First-principles data

According to r²SCAN+U, Zn3Fe2O7 in Cmc21 has a mean Bader basin volume (Zn) of 9.0 Å³, a mean Bader basin volume (Fe) of 6.9 Å³ and a mean Bader basin volume (O) of 11.1 Å³.
According to r²SCAN, KPrTiO4 in P4/nmm, No. 129 has a mean Bader basin volume (K) of 18.4 Å³, a mean Bader basin volume (Pr) of 16.7 Å³, a mean Bader basin volume (Ti) of 7.0 Å³ and a mean Bader basin volume (O) of 14.0 Å³.
At the r²SCAN level, La6SnGe in P4/mmm shows a mean Bader basin volume (La) of 28.1 Å³, a mean Bader basin volume (Sn) of 41.1 Å³ and a mean Bader basin volume (Ge) of 35.5 Å³.
According to r²SCAN+U, Sr2FeIrO6 in P2_1/c, No. 14 has a mean Bader basin volume (Sr) of 15.6 Å³, a mean Bader basin volume (Fe) of 7.3 Å³, a mean Bader basin volume (Ir) of 10.8 Å³ and a mean Bader basin volume (O) of 12.1 Å³.
At the r²SCAN+rVV10 level, K3SmAs2S8 in C2/c, No. 15 shows a mean Bader basin volume (K) of 21.6 Å³, a mean Bader basin volume (Sm) of 17.6 Å³, a mean Bader basin volume (As) of 13.9 Å³ and a mean Bader basin volume (S) of 32.6 Å³.
According to r²SCAN, Mg2CdS3 in Fdd2, No. 43 has a mean Bader basin volume (Mg) of 6.4 Å³, a mean Bader basin volume (Cd) of 20.6 Å³ and a mean Bader basin volume (S) of 36.0 Å³.
According to r²SCAN, YAg2GaS4 in P1, No. 1 has a mean Bader basin volume (Ag) of 21.9 Å³, a mean Bader basin volume (Y) of 14.7 Å³, a mean Bader basin volume (Ga) of 12.5 Å³ and a mean Bader basin volume (S) of 27.2 Å³.
According to r²SCAN+rVV10, CuSbAsTe in R-3m, No. 166 has a mean Bader basin volume (Cu) of 13.9 Å³, a mean Bader basin volume (Sb) of 29.0 Å³, a mean Bader basin volume (As) of 29.3 Å³ and a mean Bader basin volume (Te) of 31.4 Å³.
At the r²SCAN level, Pd2AuBi2 in Immm, No. 71 shows a mean Bader basin volume (Pd) of 18.3 Å³, a mean Bader basin volume (Au) of 21.6 Å³ and a mean Bader basin volume (Bi) of 23.7 Å³.
According to r²SCAN, NiRhZnGa in F-43m has a mean Bader basin volume (Ni) of 12.0 Å³, a mean Bader basin volume (Rh) of 16.5 Å³, a mean Bader basin volume (Zn) of 10.6 Å³ and a mean Bader basin volume (Ga) of 11.5 Å³.
At the r²SCAN+rVV10 level, NaAg2Cl4 in Imma, No. 74 shows a mean Bader basin volume (Na) of 8.6 Å³, a mean Bader basin volume (Ag) of 17.9 Å³ and a mean Bader basin volume (Cl) of 26.9 Å³.
At the r²SCAN level, RhPt6Sn in P4/mmm, No. 123 shows a mean Bader basin volume (Rh) of 13.6 Å³, a mean Bader basin volume (Pt) of 16.4 Å³ and a mean Bader basin volume (Sn) of 13.3 Å³.